First-principles data

formula  symmetry  case  functional  remark  work function [eV]
Nb4O5  P4_2/nmc, no. 137  (0 0 1) surface, 4.8 Å thick layer  r2SCAN  -  4.20
trinickel aluminide  Pmmn, no. 59  (0 0 1) surface, 12.8 Å thick layer  PBEsol  -  4.88
Ti3WRu2  P4/mmm, no. 123  (1 1 0) surface, 6.5 Å thick layer  HSE06  -  4.64
PdNiF6  R-3, no. 148  (10-10) surface, 7.1 Å thick layer  r²SCAN+rVV10  -  7.73
niobium(IV) telluride  P-6m2, no. 187  sheet, thickness 1 layer  v2-sregTM  -  5.17
Pt3TeS4Se  -  iodine substituting for sulfur (IS) (site 1 of 2) in a sheet, substituted fraction x = 1/16  MS0  doubtful  4.20
Ta2WC3  I4/mmm, no. 139  (0 0 1) surface, 13.2 Å thick layer  LDA  -  4.24
Nb2RuSi2  P4/mbm, no. 127  (1 0 0) surface, 12.1 Å thick layer  r²SCAN+rVV10  -  4.41
YPt2GaGe  P4/nmm, no. 129  (1 0 0) surface, 8.3 Å thick layer  BEEF-vdW  -  4.36
SnGe2Te6  C2/c, no. 15  (1 1 0) surface, 8.7 Å thick layer  vdW-DF  -  5.18
Ni5Sn  Cmmm, no. 65  (1 0 0) surface, 7.3 Å thick layer  HSE06  doubtful: the run may have ended in a false, metastable or unconverged electronic or spin state  4.59
MgSc2In  Pmmm, no. 47  (1 1 0) surface, 7.7 Å thick layer  SG4  -  3.87
ScNi4As2  P4_2/mnm, no. 136  (0 0 1) surface, 7.4 Å thick layer  PBEsol  -  4.67
TiV2Mn  Immm, no. 71  (1 0 0) surface, 7.3 Å thick layer  BEEF-vdW  -  3.78
Mn2FeAs  F-43m, no. 216  (1 1 0) surface, 6.0 Å thick layer  r2SCAN  doubtful  4.33
HfFe4Ge6  I-42m, no. 121  (1 0 0) surface, 9.1 Å thick layer  r2SCAN  doubtful  4.34
Ru2Rh2NiAl5  P4mm  (110) surface, 4.2 Å film  GAM  -  4.64
AgCu3  R-3m, no. 166  (11-20) surface, 5.3 Å thick layer  PBEsol  -  4.46
TaCrAlC  P6_3mc, no. 186  (10-10) surface, 7.7 Å thick layer  AM05  doubtful  3.92
ZrSbSe  Immm, no. 71  (1 0 0) surface, 9.4 Å thick layer  LDA  -  4.29
Y5P4S  -  (100) film, approximately 9 Å thick, {310} in cubic notation, with indium replacing the outermost yttrium  HSE03  doubtful  4.38
D019 MoIr3  -  (10-10) surface, 4.7 Å thick layer  LDA  -  4.87
HfTi3Bi2P2  P3m1, no. 156  (11-20) surface, 9.2 Å thick layer  BEEF-vdW  -  4.36
Ta4CoSi  P4/mcc, no. 124  (1 0 1) surface, 3.9 Å thick layer  PBEsol  -  4.33